orthorhombic HfO2 in Pca21, Al_Hf center, charge +1, spin 1, about C1 symmetry, nucleus: O with 3 Hf at 2.02 to 2.20 Å, 2.65 Å from the atom with the most spin; r2SCAN on HSE06 geometries (remark: a lower, rearranged state exists; the electron may be partly the host's own; in a test radical the isotropic part was over 25% off the all-electron value); isotropic part of the ¹⁷O hyperfine tensor: -6.06 MHz; ¹⁷O dipolar hyperfine coupling T (A∥ = a_iso + 2T): -6.15 MHz
alpha-quartz SiO2 in P3221, Sn on Si's site next to a vacancy of O, charge +1, spin 1/2, about C1 symmetry, nucleus: O with 1 Si at 1.60 Å and 1 Sn at 1.95 Å, 1.95 Å from the atom with the most spin; DD-PBE0 on HSE06 geometries (remark: this charge is never the stable one); isotropic part of the ¹⁷O hyperfine tensor: -28.9 MHz; ¹⁷O dipolar hyperfine coupling T (A∥ = a_iso + 2T): -20.6 MHz; eQV_zz/h at the ¹⁷O nucleus: -5.44 MHz; local spin population from Voronoi analysis: 0.111 electrons
monoclinic InGaZnO4 in P2/m, V_In–Al_Zn center, Ga and Zn ordered in rows, charge -1, spin 1/2, on the In site with 6 O at a mean 2.19 Å, about Cs symmetry, nucleus: O with 1 Zn at 2.02 Å and 2 In at 2.22 to 2.23 Å, with the most spin; r2SCAN on HSE06 geometries (remark: in a test radical the isotropic part was over 25% off the all-electron value); isotropic part of the ¹⁷O hyperfine tensor: -94.6 MHz; ¹⁷O dipolar hyperfine coupling T (A∥ = a_iso + 2T): -118 MHz
anatase (TiO2), Fe_Ti center, charge +1, spin 3/2, about D2d symmetry, nucleus: O with 1 Fe at 1.86 Å and 2 Ti at 2.01 to 2.02 Å, 1.86 Å from the atom with the most spin, mean of 4 alike; PBEsol on HSE06 geometries (remark: a lower, rearranged state exists); isotropic part of the ¹⁷O hyperfine tensor: -3.19 MHz; ¹⁷O dipolar hyperfine coupling T (A∥ = a_iso + 2T): 4.01 MHz; eQV_zz/h at the ¹⁷O nucleus: -5.04 MHz; local spin population from Voronoi analysis: 0.090 electrons
α-Al2O3 in R-3c, Ge on Al's site next to a vacancy of O, charge 0, spin 1/2, about C1 symmetry, nucleus: O with 3 Al at 1.82 to 1.93 Å and 1 Ge at 2.05 Å, 2.05 Å from the atom with the most spin; DD-PBE0 on HSE06 geometries; isotropic part of the ¹⁷O hyperfine tensor: -95.1 MHz; ¹⁷O dipolar hyperfine coupling T (A∥ = a_iso + 2T): -12.4 MHz; eQV_zz/h at the ¹⁷O nucleus: 2.03 MHz; local spin population from Voronoi analysis: 0.076 electrons
monoclinic HfZrO4 in Pc, O_i center, polar orthorhombic phase, Hf and Zr in alternate (001) planes, charge -1, spin 1/2, about C1 symmetry, nucleus: O with 1 O at 2.00 Å, 2 Hf at 2.07 to 2.44 Å and 2 Zr at 2.11 to 2.87 Å, part of the defect and with the most spin; r2SCAN on HSE06 geometries (remark: this charge is never the stable one; in a test radical the isotropic part was over 25% off the all-electron value); isotropic part of the ¹⁷O hyperfine tensor: -88.8 MHz; ¹⁷O dipolar hyperfine coupling T (A∥ = a_iso + 2T): -85.2 MHz
Si2N2O in Cmc21, interstitial H next to interstitial H, charge +1, spin 1/2, about C1 symmetry, nucleus: O with 2 Si at 1.62 to 1.63 Å, 2.42 Å from the atom with the most spin; DD-PBE0 on HSE06 geometries (remark: this charge is never the stable one); isotropic part of the ¹⁷O hyperfine tensor: -16.6 MHz; ¹⁷O dipolar hyperfine coupling T (A∥ = a_iso + 2T): -4.00 MHz; eQV_zz/h at the ¹⁷O nucleus: -5.34 MHz; local spin population from Voronoi analysis: 0.021 electrons